Computed values

compound; system; theory; remark; E_sol, Mg from rock-salt MgO, monoclinic ZrO2 given off [eV per Mg]; change in vacuum-level offset upon doping (face nearer the dopants minus far face) [eV]
substrate-free ZrO2 film 6 cation layers thick, cut parallel to the (101) plane of the tetragonal P42/nmc crystal; bare slab with 1 Mg replacing surface-layer Zr and 1 oxygen vacancy per 45 Å² in-plane cell, indices in the 3.6 × 3.6 × 5.2 Å basis; PBEsol on r²SCAN+rVV10 geometries; not checked against measurements; 0.149; -0.24